α-PtO$_2$ (space group P6$_3$mc, #186), missing oxygen atom, site 2a at 0 0 0.11
functional: r2SCAN+rVV10 with HSE06 band edges
unpaired electrons (charge 0): 0.00
unpaired electrons (charge -1): 1
unpaired electrons (charge -2): 2

Al$_{10}$Mn (space group Fd$\bar{3}$m, #227), (1 1 0)-oriented surface, terminated by 3 Al (out of 5 Al) over MnAl and, on the other side, terminated by 2 Al over 2 Al (out of 5 Al) and MnAl$_5$
functional: r2SCAN meta-GGA
mean surface energy: 1.06 J/m²
mean tensile surface stress averaged over directions: 2.1 N/m

gamma-Zn$_3$P$_2$O$_8$ (space group P2$_1$/c, #14), neutral missing oxygen atom, site 4e at 0.19 0.58 0.14, O-rich
functional: r2SCAN meta-GGA
unrelaxed formation energy: 5.36 eV
change of net moment: 0.0 μB

GaAlO3 (space group R32), (10-11) surface, ending in O over Al, from the bulk band edges
functional: r2SCAN meta-GGA
electron affinity: 3.46 eV

MoWS$_4$ (space group Cmm2, #35), fluorine dopant on a sulfur site, site 4e at 0 0.12 0.33
functional: r2SCAN+rVV10 with HSE06 band edges
emission width at 300 K (electron capture at charge +1): 0.28 eV

Ge3Se4 (space group C2/m), (20-1) surface, ending in Se over Ge
functional: r2SCAN meta-GGA
surface energy: 0.12 J/m2

Cu2MnGaS4 (space group I-42m), (101) surface, ending in half a plane of S over Cu
functional: r2SCAN meta-GGA
work function: 5.91 eV

CrB-type SrSi, (0 0 1)-oriented surface, terminated by SrSi over SrSi
functional: r2SCAN meta-GGA
outer atoms move out from slab middle (Sr): 0.28 Å
outer atoms move out from slab middle (Si): -0.03 Å

HfPtBa$_2$O$_6$ (space group Fm$\bar{3}$m, #225), (1 0 0)-oriented surface, terminated by Ba$_2$O$_2$ over PtHfO$_4$, from the bulk band edges
functional: r2SCAN meta-GGA
electron affinity: 0.78 eV

TiZr$_3$Pb$_4$O$_{12}$ (space group Pm, #6), (0 1 0)-oriented surface, terminated by a half-occupied layer of O over PbZrO, from the bulk band edges
functional: HSE06 hybrid DFT
ionization energy: 6.85 eV

UBiNa$_2$O$_6$ (space group P2$_1$/c, #14)
functional: r2SCAN meta-GGA
energy of formation: -2.24 eV/atom

Sr4Se3S (space group R-3m), S vacancy
functional: r2SCAN+rVV10 with HSE06 band edges
remark: further charges may be stable
emission width at 300 K (electron capture at charge +2): 0.43 eV

δ′-Al$_3$Li, (1 0 0)-oriented surface, terminated by a half-occupied layer of LiAl over 2 Al
functional: r2SCAN meta-GGA
work function: 3.87 eV

ZrHfO$_4$ (space group Pc, #7), strontium–lanthanum defect pair (Sr$_\text{Hf}$–La$_\text{Zr}$), an ordered alloy
functional: PBE0
remark: the host may rearrange around La_Zr–Sr_Hf(+2); the host may rearrange around La_Zr–Sr_Hf(+1)
transition level above valence band (+2/+1): 0.84 eV

CdS (space group P6$_3$mc, #186), (10$\bar{1}$0)-oriented surface, terminated by a half-occupied layer of Cd$_2$S$_2$ over CdS, from the bulk band edges
functional: HSE06 hybrid DFT
ionization energy: 6.83 eV
expt.: CdS (phase not stated): ionisation energy 7.26 eV (photothreshold)

Si, selenium–selenium defect pair (Se$_\text{Si}$–Se$_\text{Si}$)
functional: HSE06 hybrid DFT
binding energy (positive if they attract) (Fermi level at the valence band's top): 0.60 eV
binding energy (positive if they attract) (Fermi level at mid-gap): 1.67 eV
binding energy (positive if they attract) (Fermi level at the conduction band's bottom): 1.71 eV
binding energy (positive if they attract) (between neutral defects): 1.71 eV

SrCa2LaIr (space group P4/mmm), (001) surface, ending in SrLa over Ca2Ir and, on the other side, ending in Ca2Ir over SrLa
functional: r2SCAN meta-GGA
mean surface energy: 0.58 J/m²
mean tensile surface stress averaged over directions: 0.8 N/m

Cu$_2$BaO$_2$ (space group I4$_1$/amd, #141), lanthanum dopant on a barium site
functional: DD-RSH-CAM
remark: further charges may be stable
transition level above valence band (+1/0): 3.49 eV
transition level below conduction band (+1/0): 0.02 eV

Pd$_2$As (space group Cmc2$_1$, #36), (0 0 1)-oriented surface, terminated by Pd over Pd and Pd
functional: r2SCAN meta-GGA
work function: 4.54 eV

LuTe$_3$ (space group Cmcm, #63), (0 1 0)-oriented surface, terminated by 2 Te over Lu
functional: r2SCAN+rVV10
work function: 4.91 eV

Al$_9$Ir$_2$ (space group P2$_1$/c, #14), (0 1 0)-oriented surface, terminated by Al over Al
functional: r2SCAN meta-GGA
outer atoms move out from slab middle (Al): -0.72 Å

CuYS$_2$ (space group Pnma, #62), copper on the yttrium site, in the growth that favours it most
functional: r2SCAN with HSE06 band edges
remark: further charges may be stable
formation energy with Fermi level in mid gap: 0.29 eV

C$_{28}$H$_{16}$Cu$_2$F$_8$N$_2$O$_{10}$ (space group P$\bar{1}$, #2)
functional: r2SCAN+rVV10
exfoliation energy: 24.7 meV/Å²
exfoliation energy: 36 meV/atom
layer ionisation energy: 6.35 eV
layer electron affinity: 4.57 eV

Cu3Sb0.25As0.75S4 (space group I-42m), random alloy
functional: r2SCAN meta-GGA
mean nearest neighbour distances (Sb–S): 2.41 Å
mean nearest neighbour distances (As–S): 2.27 Å